| formula | space group | case | theory | result |
|---|---|---|---|---|
| NbAg | Cmmm | in the unit cell of MoAg | GGA-PBEsol | electronic density of states near the Fermi level (within about 0.2 eV) 0.691 states/eV per atom; G_VRH 53.86 GPa; Young's modulus (Voigt–Reuss–Hill average) 149.1 GPa; isotropic Poisson ratio (VRH) 0.384; longitudinal wave velocity of the polycrystalline aggregate 5.208 km s⁻¹; S-wave velocity of the polycrystalline material 2.257 km s⁻¹ |
| Ta2Zr3C5 | P-6m2 | - | revTPSS | electronic density of states near the Fermi level (within about 0.2 eV) 0.566 states/eV per atom |